Calculated properties

formula, space group, case, theory, remark, surface energy σ [J m-2]
Rb2NiAs2, Cmcm, "(100) surface, 6.8 Å film", r²SCAN, doubtful: it includes the strain energy of another functional's geometry, 0.3
barium copper gallium sulfide (BaCu2GaS4), I-42m, "(100) surface plane, 6.3 Å film", GGA-PBEsol, -, 0.3
RbLiPdF6, P312, "(11-20) surface, 7.9 Å film", HSE, -, 0.9
Ta-Mo compound Ta2Mo3, R-3m, "(0001) surface plane, 18.5 Å film", HSE, doubtful: it includes the strain energy of another functional's geometry, 3.9
Ba-Pt-Zn compound BaPtZn, P63/mmc, "(11-20) surface plane, 6.6 Å film", optPBE-vdW, doubtful: it includes the strain energy of another functional's geometry, 0.8
ordered LaGa0.5Al2.5, Amm2, "(010) surface plane, 16.5 Å film", r2SCAN+SOC, doubtful: it includes the strain energy of another functional's geometry, 1.2
Mg-Hf-Ir compound MgHfIr2, P4/mmm, "(110) surface plane, 9.1 Å film", GGA-PBEsol, -, 2.2
B3PAsSb, Cm, "(010) surface plane, 5.1 Å film", PBEsol+D3(BJ), doubtful: it includes the strain energy of another functional's geometry, 2.0
Hf-Ru-Ga compound HfRuGa, P-62m, "(10-10) surface plane, 6.1 Å film", AM05, doubtful: it includes the strain energy of another functional's geometry, 2.7
Hf4ZnInC2, P-6m2, "(11-20) surface, 8.2 Å film", HSE, doubtful: it includes the strain energy of another functional's geometry, 2.2
Zr-Mo-Au compound Zr2MoAu, P4/mmm, "(110) surface plane, 4.8 Å film", SCAN+rVV10, doubtful: it includes the strain energy of another functional's geometry, 2.0
Sc-Co-Zn compound Sc2Co2Zn, Immm, "(100) surface plane, 7.9 Å film", vdW-DF2, doubtful: it includes the strain energy of another functional's geometry, 1.6
tantalum chromium aluminum carbide (TaCrAlC), P63mc, "(10-10) surface plane, 7.7 Å film", HSE, doubtful: it includes the strain energy of another functional's geometry, 1.9
scandium silver selenide (ScAgSe2), P212121, "(010) surface plane, 9.8 Å film", GGA-PBEsol, -, 0.5
mercury bismuth arsenide (HgBiAs), P3m1, "(11-20) surface plane, 4.1 Å film", PET-OMat-S (machine-learned potential), -, 0.2
TiPdNiSn, F-43m, "(110) surface, 11.0 Å film", r²SCAN, -, 1.4